First-principles data

The recoil ejection of MoS from the surface of clean Mo(110) surface after addition of 1.2 S/nm² (MoS kicked as a unit along the outward surface normal, shared ligands included, bound by 10 Mo-Mo and 3 S-Mo bonds, Mo 1.66 Å below the topmost atom, 0.84 nm² supercell, T = 0 K, one 10.77 eV recoil trajectory) was studied in r2SCAN molecular dynamics, where its potential energy change at 14.31 fs equals 1.76 eV, its potential energy change at 28.76 fs equals 3.67 eV, its potential energy change at 47.12 fs equals 5.10 eV, its potential energy change at 69.28 fs equals 6.64 eV, its potential energy change at 101.69 fs equals 8.18 eV and its potential energy change at 169.54 fs equals 7.83 eV.

Within r2SCAN molecular dynamics, the recoil ejection of Si from the surface of rearranged form of bare β-Si3N4(0001) (kick 50° from the outward normal at a random open azimuth to the Si atom, which has 3 Si-N bonds to the surface and lies 0.66 Å below the highest atom, 1.50 nm² cell at 0 K, one trajectory after a recoil of 22.33 eV) is found to have a potential energy change at 6.87 fs of 4.24 eV, a potential energy change at 13.76 fs of 5.16 eV, a potential energy change at 19.99 fs of 6.27 eV, a potential energy change at 26.7 fs of 7.92 eV, a potential energy change at 34.34 fs of 9.78 eV and a potential energy change at 45.14 fs of 11.45 eV.

Within r2SCAN molecular dynamics, one impact of a neutral 25 eV He atom on bare W(100) surface (projectile launched perpendicular to the surface, aimed to miss top-layer tungsten by 0.55 Å and tungsten 1.5 Å deep by 1.49 Å, 0 K substrate, depths taken from the highest host atom, negative above it) (remark: one trajectory, not a mean) is found to have a potential energy change at 13.1 fs of 1.84 eV, a potential energy change at 17.1 fs of 0.74 eV, a potential energy change at 22.9 fs of 0.54 eV, a potential energy change at 28.7 fs of 0.29 eV, a potential energy change at 32.5 fs of 0.32 eV and a potential energy change at 72.9 fs of 0.94 eV.

Within r2SCAN molecular dynamics, one impact of a neutral 25 eV F atom on free sheet of graphene (incident along the normal, on a line that passes 1.10 Å from C at the top and 1.11 Å from C at the top, slab at 0 K, depths below the host's highest atom, negative above it) (remark: one trajectory, not a mean) is found to have a potential energy change at 0.6 fs of -1.36 eV, a potential energy change at 4.4 fs of -1.46 eV, a potential energy change at 8.2 fs of 0.16 eV, a potential energy change at 12.9 fs of 8.82 eV, a potential energy change at 14.8 fs of 12.71 eV and a potential energy change at 21.4 fs of 13.15 eV.

One impact of a neutral 15 eV Ar atom on bare p(2×2)-reconstructed Si0.5Ge0.5(100) surface with buckled dimers (incident along the normal, aimed at a point 0.1 Å from the highest atom, which is Ge, on a line that passes 0.09 Å from Ge at the top and 1.84 Å from Ge 1.7 Å below the top, slab at 0 K, depths below the host's highest atom, negative above it) was studied in r2SCAN molecular dynamics (remark: one trajectory, not a mean), where its potential energy change at 78.2 fs equals 3.66 eV, its potential energy change at 119.7 fs equals 8.01 eV and its potential energy change at 539.7 fs equals 7.58 eV.

Within r2SCAN molecular dynamics, one impact of a neutral 5 eV H atom on bare a-InGaZnO4 (θi = 0°, aimed at a spot 0.1 Å from the highest-lying In atom, trajectory line 1.69 Å from O lying at the top and 0.10 Å from In lying 1.2 Å below the top, T = 0 K, depth counted down from the host's highest atom, negative above it) (remark: one trajectory, not a mean; a learned potential made the glass) is found to have a potential energy change at 12.4 fs of -0.10 eV, a potential energy change at 14.5 fs of -0.06 eV, a potential energy change at 16.6 fs of 0.03 eV and a potential energy change at 57.9 fs of 0.16 eV.

Within r2SCAN molecular dynamics, one impact of a neutral 25 eV F atom on rearranged form of amorphous SiO2 with F (incident along the normal, on a line that passes 0.56 Å from F 1.4 Å below the top and 0.92 Å from Si 2.3 Å below the top, slab at 0 K, depths below the host's highest atom, negative above it) (remark: one trajectory, not a mean; a learned potential made the glass) is found to have a potential energy change at 0.6 fs of -0.03 eV, a potential energy change at 4.5 fs of -0.06 eV, a potential energy change at 8.5 fs of 1.00 eV, a potential energy change at 13.8 fs of 10.36 eV, a potential energy change at 21.3 fs of 1.48 eV and a potential energy change at 29.9 fs of 6.38 eV.

Within r2SCAN molecular dynamics, the recoil ejection of O from the surface of bare rutile TiO2(110) (kick along the outward normal to the O atom, which has 3 O-Ti bonds to the surface and lies 1.11 Å below the highest atom, 1.15 nm² cell at 0 K, one trajectory after a recoil of 11.02 eV) is found to have a potential energy change at 59.42 fs of 8.95 eV.

One impact of a neutral 25 eV H atom on isolated h-BN monolayer (normal incidence, aimed 0.1 Å from the highest B atom, on a line passing 0.10 Å from an B at the top and 1.38 Å from an N at the top, slab at 0 K, depths below the host's highest atom, negative above it) was studied in r2SCAN molecular dynamics (remark: one trajectory, not a mean), where its potential energy change at 0.1 fs equals -0.04 eV, its potential energy change at 1 fs equals -0.01 eV, its potential energy change at 2 fs equals 0.24 eV, its potential energy change at 2.9 fs equals 2.92 eV, its potential energy change at 3.8 fs equals 22.78 eV and its potential energy change at 4.6 fs equals 4.91 eV.

The recoil ejection of ZrF2 from the surface of fluorinated monoclinic-ZrO2(001) slab with 7.5 bridging F atoms/nm² (outward-normal kick to the whole ZrF2 group incl. shared ligands, 4 Zr-O and 2 F-Zr bonds to the surface, Zr 1.14 Å below the highest atom, 1.07 nm² cell, 0 K, one trajectory, 13.88 eV recoil) was studied in r2SCAN molecular dynamics, where its potential energy change at 134.03 fs equals 8.57 eV, its potential energy change at 167.03 fs equals 9.12 eV, its potential energy change at 203.03 fs equals 9.48 eV and its potential energy change at 242.03 fs equals 9.31 eV.

Within r2SCAN molecular dynamics, the recoil ejection of Al(OH) from the surface of AlN(10-10) terminated by one OH per surface Al atom and one H per surface N atom (15.55 eV of recoil energy imparted along the outward normal to the entire Al(OH) moiety, attached via 3 Al–N bonds with its Al lying 2.16 Å beneath the topmost atom, 0.93 nm² simulation cell, 0 K, single run) is found to have a potential energy change at 79.76 fs of 12.28 eV and a potential energy change at 104.53 fs of 11.02 eV.

Within r2SCAN molecular dynamics, one impact of a neutral 5 eV F atom on fluorinated monoclinic HfO2(-111), with 18.3 F per nm² (incident along the normal, aimed at a point 0.1 Å from the highest Hf atom, on a line that passes 0.54 Å from F 1.8 Å above the top and 0.10 Å from Hf at the top, slab at 0 K, depths below the host's highest atom, negative above it) (remark: the total energy wasn't well conserved; one trajectory, not a mean) is found to have a potential energy change at 73.8 fs of 2.40 eV, a potential energy change at 92.6 fs of 2.41 eV, a potential energy change at 121 fs of 1.82 eV, a potential energy change at 148 fs of 2.29 eV, a potential energy change at 190 fs of 2.02 eV and a potential energy change at 229 fs of 1.73 eV.

One impact of a neutral 25 eV He atom on Br-passivated 2×1 Si(100) surface with each dimer atom capped by a single Br (incidence normal to the surface, impact site 0.1 Å from the uppermost Si atom, passing 0.77 Å from Br sitting 2.1 Å above the top and 0.10 Å from Si sitting at the top, target at 0 K, depths relative to the host's topmost atom, positive down) was studied in r2SCAN molecular dynamics (remark: one trajectory, not a mean), where its potential energy change at 144.7 fs equals 4.16 eV.

One impact of a neutral 25 eV Ar atom on bare Cu(100) (incident along the normal, on a line that passes 0.95 Å from Cu at the top and 1.75 Å from Cu at the top, slab at 0 K, depths below the host's highest atom, negative above it) was studied in r2SCAN molecular dynamics (remark: one trajectory, not a mean), where its potential energy change at 35.8 fs equals 8.49 eV, its potential energy change at 48.7 fs equals 12.18 eV, its potential energy change at 87.3 fs equals 10.20 eV, its potential energy change at 103.9 fs equals 11.42 eV, its potential energy change at 120.1 fs equals 12.60 eV and its potential energy change at 152.6 fs equals 10.50 eV.

Within r2SCAN molecular dynamics, the recoil ejection of Al from the surface of clean Al(110) surface after addition of 6.7 O/nm² (Al kicked along the outward surface normal with 8.683 eV, bonded by 7 Al-Al and 4 Al-O bonds, 1.75 Å beneath the topmost atom, 0.90 nm² supercell, T = 0 K, single trajectory) is found to have a potential energy change at 6.97 fs of 0.94 eV, a potential energy change at 14.47 fs of 1.96 eV, a potential energy change at 21.32 fs of 3.41 eV, a potential energy change at 30.89 fs of 4.11 eV, a potential energy change at 41.97 fs of 4.86 eV and a potential energy change at 52.51 fs of 5.24 eV.

Within r2SCAN molecular dynamics, one impact of a neutral 25 eV Ar atom on bare a-Al2O3 (incidence: normal, impact parameters: 0.83 Å (O, 1.5 Å deep) and 1.21 Å (Al, 1.9 Å deep), slab temperature: 0 K, depth origin: topmost host atom, positive downward) (remark: one trajectory, not a mean; a learned potential made the glass) is found to have a potential energy change at 48.3 fs of 11.35 eV, a potential energy change at 86.6 fs of 15.59 eV, a potential energy change at 136.4 fs of 11.78 eV, a potential energy change at 154.8 fs of 10.96 eV, a potential energy change at 173.2 fs of 10.58 eV and a potential energy change at 206.9 fs of 9.49 eV.

Within r2SCAN molecular dynamics, one impact of a neutral 25 eV Ar atom on Cl-passivated 2×1 Ge(100) surface with each dimer atom capped by a single Cl (normal-incidence trajectory, lateral offset 0.71 Å from Ge (2.6 Å below top) and 1.29 Å from Ge (4.0 Å below top), T = 0 K, depths from the top host atom (positive into the slab)) (remark: one trajectory, not a mean) is found to have a potential energy change at 1.2 fs of -0.03 eV, a potential energy change at 7.1 fs of 0.04 eV, a potential energy change at 13 fs of 0.43 eV, a potential energy change at 19 fs of 1.41 eV, a potential energy change at 25.2 fs of 2.19 eV and a potential energy change at 31.4 fs of 1.61 eV.

The recoil ejection of SO2 from the surface of monolayer of MoS2, then modified (S replaced by 2 O: 5.7 per nm²) (kick along the outward normal to the group SO2 as a whole, which has 2 S-O bonds to the surface and whose S lies 0.71 Å below the highest atom, 1.40 nm² cell at 0 K, one trajectory after a recoil of 1.678 eV) was studied in r2SCAN molecular dynamics (remark: may be off, as the trajectory didn't conserve energy well), where its potential energy change at 35.04 fs equals 1.16 eV, its potential energy change at 248.04 fs equals 0.68 eV, its potential energy change at 305.03 fs equals 0.91 eV, its potential energy change at 368.03 fs equals 0.59 eV, its potential energy change at 437.03 fs equals 0.79 eV and its potential energy change at 512.03 fs equals 0.75 eV.

One impact of a neutral 25 eV Ar atom on bare Ru(0001) surface (normally incident, aimed 1.49 Å from one top-layer Ru atom and 1.54 Å from another, substrate temperature 0 K, depths relative to the highest substrate atom, negative above it) was studied in r2SCAN molecular dynamics (remark: one trajectory, not a mean), where its potential energy change at 1.2 fs equals -0.03 eV, its potential energy change at 7.1 fs equals 0.01 eV, its potential energy change at 13 fs equals 0.37 eV, its potential energy change at 19 fs equals 1.80 eV, its potential energy change at 25.4 fs equals 7.21 eV and its potential energy change at 31.9 fs equals 16.02 eV.